First-principles data

rutile stannic oxide (P4₂/mnm, #136), defect pair of the Sn vacancy and interstitial H (V_Sn–Hᵢ), lowest-energy configuration for each charge state / r²SCAN (remark: the supercell may bias an open shell's anisotropy; not checked against measurements) / slope of the formation energy with tensile biaxial strain in the (001) plane (charge -2, Fermi level at the valence band top) -158 meV/% / slope of the formation energy with tensile strain under uniaxial stress along [100] (charge -2, Fermi level at the valence band top, minimum over orientations) -43 meV/% / slope of the formation energy with tensile strain under uniaxial stress along [100] (charge -2, Fermi level at the valence band top, maximum over orientations) -20 meV/%
elemental silver (Fm3̄m, #225), interstitial N (Nᵢ) / r²SCAN (remark: not checked against measurements) / formation energy relative to that of N's most stable site 0.00 eV
gas-phase reaction Bi(OMe)3 + H2O → Bi(OH)(OMe)2 + MeOH / transition-state theory on PBE0-D3(BJ) (remark: not checked against measurements; the barrier from the reactants' complex may be much higher) / log10 of the rate per molecule in s⁻¹ under 100 Pa of the co-reactant (200 °C) 1.0 / log10 of the rate per molecule in s⁻¹ under 100 Pa of the co-reactant (300 °C) 1.2 / log10 of the rate per molecule in s⁻¹ under 100 Pa of the co-reactant (400 °C) 1.4
the gas-phase reaction InF3(C2H4) → InF3 + C2H4 / a collision-limit estimate on ωB97M(2)//PBE0-D3(BJ) (remark: not checked against measurements) / log10 of an upper bound on the high-pressure rate constant in s⁻¹ (200 °C) 7.8 / log10 of an upper bound on the high-pressure rate constant in s⁻¹ (300 °C) 9.2 / log10 of an upper bound on the high-pressure rate constant in s⁻¹ (400 °C) 10.2
amorphous HfO₂ film surface with an areal OH density of 6.7/nm², reaction Ru(tmm)(CO)3 → Ru(tmm)(CO)2* + CO (Ru(tmm)(CO)3 = tricarbonyl(trimethylenemethane)ruthenium) at a full inhibitor layer of bis(dimethylamino)dimethylsilane (bound by SiMe2(NMe2)2 + H* → SiC4H12N* + C2H7N; 1.7 per nm²), in-plane cell area 1.19 nm², pressure of the gas 10 Pa / transition-state theory on optB88-vdW//r2SCAN+rVV10 (remark: not checked against measurements; one patch of a glass that a learned potential made; with estimated vibrations) / Arrhenius activation energy of the reaction from the adsorbed state (250 °C) 1.94 eV / log10 of the rate constant of the reaction from the adsorbed state in s⁻¹ (250 °C) -5.5 / log10 of the reverse rate constant in s⁻¹ (250 °C) 12.0 / Arrhenius activation energy of desorption of the gaseous product (250 °C) 0.17 eV / log10 of the rate constant of desorption of the gaseous product in s⁻¹ (250 °C) 12.3 / log10 of the reaction probability per collision (250 °C) -17.6
InGaZnO₄ in the amorphous phase, O atom (neighbours Ga at 1.83 Å (which has 4 O), Ga at 1.87 Å (4 O), In at 2.17 Å (6 O)), quenched structure 7, no defects / r2SCAN ΔSCF (remark: not checked against measurements; a learned potential made the glass) / core-level O 1s binding-energy shift (relative to its element's mean in the defect-free film) 0.04 eV
MnP-type NiSi(010) / hcp Ti(0001) junction, written bottom/top, 1:4 surface unit cells matched, mismatch strain up to 2.7%, each crystal twisted by 13° from the previous one (close-packed rows) / r²SCAN (remark: this method missed its lab check; an idealized interface; a lower structure may exist) / work of adhesion (between the lower NiSi and the upper Ti) 4.45 J/m²
bare W(110) surface, C atom (bonded to H, O and 2 C) of intact adsorbed iPrOH, coverage 0.88 × 10¹⁴ cm⁻² / PBEsol ΔSCF on r2SCAN+rVV10 geometries (remark: not checked against measurements) / core-level C 1s binding-energy shift (relative to C bonded to H, O and 2 C in gaseous iPrOH, after adding the adsorbate-free surface's work function) -0.61 eV
fragmentation of gaseous SiFCl₂I⁺ to SiFClI⁺ and a neutral Cl atom / ωB97M-V//ωB97X-D3(BJ) (remark: not checked against measurements) / dissociation energy at 0 K 2.63 eV
hydroxylated (101) surface of α-cristobalite SiO₂, 4.9 OH nm⁻², all single silanols, reaction O-Hf(NEtMe)3* → O-HfH(NEtMe)2* + MeN=CHMe (β-hydride elimination; following O-H* + Hf(NEtMe)4 → O-Hf(NEtMe)3* + HNEtMe; the grafted Hf is bonded to one O and one OH of the surface), surface cell area 1.63 nm² / RPBE//r2SCAN+rVV10 (remark: not checked against measurements; the saddle may be that of another motion) / activation barrier 1.61 eV / reverse barrier (from the adsorbed products) 0.49 eV / overall barrier (largest rise from any state to a later one, desorption included) 1.61 eV
the reaction SiH4* + Cl* → SiH3* + HCl* on Cu(111) / harmonic transition-state theory on RPBE//rev-vdW-DF2 / log10 of the forward rate constant in s⁻¹ (200 °C, per site at unit coverages) 4.9 / log10 of the forward rate constant in s⁻¹ (300 °C, per site at unit coverages) 6.3 / log10 of the forward rate constant in s⁻¹ (400 °C, per site at unit coverages) 7.3 / log10 of the backward rate constant in s⁻¹ (300 °C, per site at unit coverages) 6.5
Ir (Fm-3m), Hf on Ir's site at the coherent twin boundary on (111) / r²SCAN / Bader charge of Hf (on the site nearest the fault plane) 1.84 e / distance from Hf to its nearest atom (on the site nearest the fault plane) 2.738 Å / Bader charge of Hf (far from the fault) 1.84 e / distance from Hf to its nearest atom (far from the fault) 2.733 Å / relaxation volume (far from the fault) 4.6 Å³
oxygen-deficient Pb-doped rutile TiO₂ (1 Ti-site Pb and 1 O vacancy in 16 f.u.), most stable ordering identified (Cm), optimized at zero stress, undistorted rutile axes labeled so that a ≤ b / r2SCAN+rVV10 (remark: not checked against measurements; the rutile cell is partly reconstructed; the rutile cell can't hold a distortion that may lower it) / lattice constant a 4.627 Å / lattice constant b 4.627 Å / lattice constant c 2.963 Å / volume per formula unit 31.71 Å³ / largest deviation of a cell angle from 90° 1.1 degrees
amorphous Al₂O₃ film surface with an areal OH density of 7.2/nm², reaction O-H* + MoCl5 → O-MoCl4* + HCl at a full inhibitor layer of dichlorodimethylsilane (bound by SiMe2Cl2 + H* → SiC2H6Cl* + HCl; 3.6 per nm²), less one molecule per cell,, 1.11 nm² surface unit cell / HSE06-D3(BJ)//r2SCAN+rVV10 (remark: not checked against measurements; one patch of a glass that a learned potential made; the slab has a lower form) / transition-state energy (relative to the separated reactants) 0.38 eV / activation barrier (from the adsorbed state) 1.24 eV / shift of the transition-state energy by the inhibitor (inhibited less uninhibited surface, each at its best site) 1.83 eV / reaction energy (from the separated reactants to the adsorbed products) -0.28 eV / reaction energy (from the separated reactants to the separated products) -0.70 eV
Ce-doped o-HfO₂ (Pca2₁) at 12.5% of the cation sites, with the dopants layered in successive adjacent cation planes perpendicular to a, zero stress, Hf₂₈Ce₄O₆₄ supercell, homogeneous switching with the polar and spacer layers exchanging roles / HSE06 on r2SCAN+rVV10 geometries (remark: another path to the same state is lower) / calculated band gap (at the transition state) 4.08 eV
BH₂OC(CF₃)(CHC(CF₃)(O)) surface species on Rh(211) / detailed balance with unit sticking on optB88-vdW//rev-vdW-DF2 (remark: the same calculation in rev-vdW-DF2 missed its lab check on binding energies) / log10 of the desorption rate constant in s⁻¹ (200 °C) -12.4 / log10 of the desorption rate constant in s⁻¹ (300 °C) -7.0 / log10 of the desorption rate constant in s⁻¹ (400 °C) -3.3
gas-phase reaction MoF5(SH) → MoF5 + SH / a collision-limit estimate on CCSD(T)//PBE0-D3(BJ) (remark: not checked against measurements) / log10 of an upper bound on the high-pressure rate constant in s⁻¹ (200 °C) 5.0 / log10 of an upper bound on the high-pressure rate constant in s⁻¹ (300 °C) 7.3 / log10 of an upper bound on the high-pressure rate constant in s⁻¹ (400 °C) 8.9
near-interfacial oxygen vacancy in the Al₂O₃/Ge(001) system, 0.4 Å into the amorphous Al2O3 from interface 1, the upper (001) face of Ge against Al2O3, total charge +1, reaction: H in the O vacancy → the vacancy + H on a nearby anion / HISS (remark: one path at one site in one model; an end point may not be fully relaxed; may include a change elsewhere in the stack; the path dips below its end; the products have a lower arrangement; not checked against measurements) / reaction energy (final less initial state) 1.05 eV
Cu_4 cluster on graphene, best structure from the search, no reaction with the substrate / rev-vdW-DF2 (remark: the same calculation in r2SCAN+rVV10 missed its lab check) / binding energy per atom against isolated adatoms (positive if bound) 1.38 eV / energy to detach one atom as an isolated adatom 1.91 eV / energy per atom relative to the bulk metal 1.81 eV / binding energy per atom against free atoms (positive if bound) 1.78 eV / energy to split into adsorbed clusters of 2 and 2 atoms 1.11 eV
electron-impact dissociative attachment of AlF₂Br gas forming AlF₂ and Br⁻ / CCSD(T)//ωB97X-D3(BJ) (remark: not checked against measurements) / thermochemical threshold energy at 0 K 1.02 eV
surface step CH₃C(O)₂CHC(C)O* + O* → CH₃C(O)₂CC(C)O* + OH* on the (110) face of molybdenum / harmonic transition-state theory on rev-vdW-DF2 (remark: this method missed its lab check on barriers) / log10 of the forward rate constant in s⁻¹ (200 °C, per site at unit coverages) -7.7 / log10 of the forward rate constant in s⁻¹ (300 °C, per site at unit coverages) -4.0 / log10 of the forward rate constant in s⁻¹ (400 °C, per site at unit coverages) -1.4 / log10 of the backward rate constant in s⁻¹ (300 °C, per site at unit coverages) 7.4
gas-phase dissociative electron attachment e⁻ + i-Si4H10 → SiH(SiH3)2 + SiH3⁻ / r2SCAN-D4//ωB97X-D3(BJ) (remark: not checked against measurements) / thermochemical threshold energy at 0 K 1.65 eV
non-crystalline In-Ga oxide of metal composition In:Ga = 3:1, O atom (of a hydroxyl; neighbours Ga at 1.92 Å (which has 4 O), Ga at 2.22 Å (5 O), In at 2.47 Å (4 O); H at 0.969 Å; 0.97 Å from the defect) at interstitial H (charge -1; as a hydroxyl; nearest metals Ga at 2.4 Å, Ga at 2.5 Å, In at 2.7 Å, Ga at 2.8 Å and In at 3.0 Å) / r2SCAN ΔSCF (remark: a learned potential made the glass; it may ionize in a larger cell; metals trap two of the electrons, and in HSE06 such forms are almost never as stable as charge +1; includes a lasting rearrangement of the glass; without the cell's charged background, about 0.2 eV higher per unit of positive charge) / core-level O 1s binding-energy shift (relative to its element's mean in the defect-free film) 2.00 eV
4H-silicon carbide, interstitial N (Nᵢ), 4H polytype, neutral, 1 unpaired electron, 1e20 defects/cm³, averaged over directions / HSE06 (partly with r2SCAN force constants) + T-matrix and Boltzmann transport (remark: the same calculation in r2SCAN missed its lab check; leaves out scattering by the defect's spin or reorientation; from a small supercell, whose images affect the defect strongly) / lattice thermal conductivity at 200 K 424 W/(m K) / lattice thermal conductivity at 400 K 173 W/(m K) / lattice thermal conductivity at 600 K 115 W/(m K)
gaseous GaMe(NEt2), name: (diethylamido)(methyl)gallium / binary-encounter-Bethe (BEB) theory on Hartree-Fock orbitals with an ωB97M-V threshold (remark: not checked against measurements) / total electron-impact ionization cross section at 50 eV 17.9 Å² / total electron-impact ionization cross section at 70 eV 19.0 Å² / total electron-impact ionization cross section at 100 eV 18.5 Å² / total electron-impact ionization cross section at 200 eV 14.8 Å² / total electron-impact ionization cross section at 500 eV 8.86 Å² / total electron-impact ionization cross section at 1000 eV 5.45 Å²
the gas-phase reaction WO2(OH)2 → WO2(OH) + OH / a collision-limit estimate on CCSD(T)//PBE0-D3(BJ) (remark: not checked against measurements) / log10 of an upper bound on the high-pressure rate constant in s⁻¹ (200 °C) -35.2 / log10 of an upper bound on the high-pressure rate constant in s⁻¹ (300 °C) -25.9 / log10 of an upper bound on the high-pressure rate constant in s⁻¹ (400 °C) -19.3
isolated neutral Si–Ba diatomic system, zero of energy at infinitely separated atoms, lowest electronic state obtained / scalar-relativistic r2SCAN (remark: not checked against measurements) / interaction energy (0.25 Å apart) 8177.1 eV / interaction energy (0.3 Å apart) 5445.4 eV / interaction energy (0.35 Å apart) 3716.1 eV / interaction energy (0.4 Å apart) 2598.7 eV / interaction energy (0.45 Å apart) 1881.2 eV / interaction energy (0.5 Å apart) 1407.4 eV
fragmentation of gaseous IrF₆⁺ to IrF₅⁺ and a neutral F atom / ωB97M-V//ωB97X-D3(BJ) (remark: not checked against measurements; far from the other functionals) / dissociation energy at 0 K 1.60 eV
tetragonal polymorph of Hf₀.₅Zr₀.₅O₂ (P42/nmc) with titanium replacing 6.25% of the host cations, film constrained in plane to the (111) net of the polar phase, biaxially strained by +3%, own lowest-energy orientation, alloy modeled by one Hf₁₅Zr₁₅Ti₂O₆₄ SQS / HSE06 on r2SCAN+rVV10 geometries (remark: not checked against measurements; the tetragonal cell is distorted, and is tetragonal only on average) / highest filled level relative to the polar Pca21 film's (aligned at the anions) -0.05 eV / lowest empty level relative to the polar Pca21 film's (aligned at the anions) 0.23 eV
a shorted capacitor of wurtzite GaN (0001) between RhAl(110) electrodes, 8 cation planes thick, CsCl-type RhAl strained to fit the film, abrupt single-domain model / LDA on r2SCAN+rVV10 geometries (remark: not checked against measurements; the electrode is strained by up to 7.4%) / out-of-plane electric field in the film (negative if it opposes the polarization) 3.7 MV/cm
non-crystalline Ga-Zn oxide of metal composition Ga:Zn = 1:1, Zn atom (with a share of the trapped electrons; neighbours O at 1.99, 2.02 and 2.02 Å; nearest metal Ga at 2.62 Å; 1.97 Å from the defect) at an O vacancy holding one H (charge -1; as H on metal; the missing O was bonded to 1 Ga and 3 Zn; nearest metals Ga at 1.5 Å, Zn at 1.7 Å, Zn at 1.8 Å, Zn at 2.0 Å and Ga at 3.3 Å) / r²SCAN (remark: such values missed their lab check; a learned potential made the glass; metals trap two of the electrons, and in HSE06 such forms are almost never as stable as charge +1) / quadrupole coupling C_Q of ⁶⁷Zn 20.4 MHz / field-gradient asymmetry η 0.48
zincblende GeSi (F4̄3m, #216), defect pair of B on the Si site and the Si vacancy (B_Si–V_Si), an ordered alloy, charge -1, spin 1, about Cs symmetry, nucleus: Ge with 3 Si at 2.42 to 2.43 Å, 3.54 Å from the atom with the most spin, mean of 2 alike / DD-PBE0 on HSE06 geometries (remark: the isotropic part lacks core polarization) / isotropic ⁷³Ge hyperfine coupling a -89.2 MHz / axial ⁷³Ge hyperfine coupling b (A∥ = a + 2b) -6.15 MHz